Calculated properties

defect complex of an oxygen vacancy and an added hydrogen atom near the a-HfO2/a-InGaZn4O7 heterointerface, 2.7 Å deep in a-InGaZn4O7, measured from interface 1 by HSE (remark: one site in one model; shallow levels aren't counted; the passivant doesn't stay bonded at the defect; includes a wider rearrangement of the stack) → thermodynamically stable charge state for all Fermi levels in the gap of amorphous InGaZn4O7 3 e
substitutional gallium (Ga_Al) near the interface in an amorphous Al2O3-on-InGaZn4O7 stack, both layers amorphous, 4-coordinated site (all O) in amorphous Al2O3, 0.9 Å away from interface 1 by r²SCAN (remark: one site in one model; shallow levels aren't counted) → thermodynamically stable charge state for all Fermi levels in the gap of amorphous InGaZn4O7 0.00 e